Crystal & Space group & System & Theory & Remark & Result \\
\hline
YHfC4 & Pmmm & - & DFT-PBEsol & - & density of states within about 0.4 eV of the Fermi level 0.200 states/eV per atom \\
CdMg₂P₂ & P4̄m2 & - & DFT-PBEsol & - & density 3.823 g/cm³; mean distance to the nearest neighbour 2.598 Å; lattice constant a 3.774 Å; lattice constant c 6.801 Å; mean distance from P to its 7 nearest neighbours 2.679 Å \\
TaYO₄ & I4̄m2 & - & DFT-PBE & - & highest zone-centre vibration of the computed cell 688.1 cm⁻¹ \\
Al₂Pt₂SrBa & Pmm2 & 2/2 superlattice & PET-OMat-S (machine-learned potential) & - & volume 26.4 Å³ per atom \\
Y2Te2Se & - & sheet, two layers, parallel, Te over Y & PBE+D3(BJ) & - & binding energy of the two layers 0.334 J/m² \\
ZrTe2 & - & sheet & rev-vdW-DF2 & doubtful: it includes the strain energy of another functional's geometry & energy of formation -0.81 eV per atom \\
Sr2NbTiO6 & P4/mmm & - & DFT-PBEsol & - & density of states within about 0.4 eV of the Fermi level 0.191 states/eV per atom \\
PdIr & P4/mmm & 1/1 superlattice & DFT (r2SCAN) & - & density of states within about 0.4 eV of the Fermi level 1.241 states/eV per atom; Drude plasma energy (mean over directions) 7.787 eV; Drude plasma energy (in the basal plane) 7.852 eV; Drude plasma energy (along c) 7.657 eV; resistivity times mean free path, ρλ (mean over directions) 4.938 10⁻¹⁶ Ω m²; resistivity times mean free path, ρλ (in the basal plane) 5.060 10⁻¹⁶ Ω m² \\